First-principles data

monoclinic Ag3MgF6 in P21/c, monoclinic, (010) facet, a half layer of F termination above a half layer of F, Ag, F, AgMg, F, Ag, 2 F, 2 F and Ag, from the bulk band edges; HSE06; E_vac − E_CBM: 6.19 eV
orthorhombic K2NaInSb2 in Cmce, orthorhombic, (130) facet, K termination above Sb, K, NaIn, Sb, K and Sb, from the bulk band edges; r²SCAN+rVV10; E_vac − E_CBM: 1.84 eV
orthorhombic Rb2AgCl3 in Pnma, orthorhombic, (100) facet, Rb termination above Cl (out of AgCl), Rb, Cl, Ag (out of AgCl) and Cl, from the bulk band edges; HSE06; E_vac − E_CBM: 0.58 eV
orthorhombic CaPdPt2O6 in Cmmm, orthorhombic, (131) facet, O termination above PdPt, from the bulk band edges; HSE06; E_vac − E_CBM: 3.42 eV